First-principles data

Formula	Symmetry	Case	Functional	Result
L12 Cu3Au	Pm-3m	neutral Cu-site vacancy, in the gold-rich limit, using a cell of 32 atoms	PET-MAD-S 1.6 (machine-learned potential)	defect formation energy 0.8 eV
NbVS4	P-6m2	Ti at the vanadium position, 1 of 4 replaced	GGA-PBEsol	density of states within about 0.4 eV of the Fermi level 0.589 states/eV per atom; spin polarisation near the Fermi level 5.72 %; net spin moment of the cell 3.023 μB; largest spin moment on one atom 0.758 μB
AlAs	-	(110) thin film, approximately 14 Å thick, with P on the outermost As sites	HSE	electron affinity 4.3 eV
ordered Sn0.5Ge0.5(1 1 0)	F-43m	H-passivated thin film, t = 10.8 Å	MS2	electron affinity 3.8 eV